DFT results

compound	case	theory	remark	E<sub>ads</sub> of the reactant (negative if bound) [eV]	E<sub>rxn</sub> (non-interacting products minus non-interacting reactants) [eV]	net energy change from separated reactants to separated products at the best site located [eV]	energy of the adsorbed products relative to the separated reactants [eV]	desorption energy E<sub>des</sub> of the volatile product [eV]
amorphous SiO<sub>2</sub> with 1.4 × 10¹⁴ free OH groups/cm²	etch step (*O)SiF3 + H2O(g) → *OH + SiF3(OH)(g) (H2O breaking the last Si-O back bond; once the site has reacted with 2 HF), at the Si that starts bonded to F at 1.56, F at 1.57, F at 1.58 and O at 1.59 Å, whose 1.59 Å bond breaks, 1.45 nm² cell	rev-vdW-DF2//r2SCAN+rVV10	not checked against measurements; one patch of a glass that a learned potential made; one site of one small amorphous model; the surface is metastable, as it has a lower form	-0.54	0.25	0.18	-0.51	0.76